zinc substituting for boron next to an adsorbed hydrogen atom in suspended monolayer h-BN by HSE06 (remark: such sites, shapes and spins missed their lab check) → Bader charge of the Zn atom in charge state -1 0.55 e, nearest-neighbor H–N distance in charge state -1 1.01 Å, Bader charge of the H atom in charge state -1 0.45 e, total spin moment, charge state -2 0.0 μ_B, nearest-neighbor Zn–H distance in charge state -2 1.60 Å, Bader charge of the Zn atom in charge state -2 1.03 e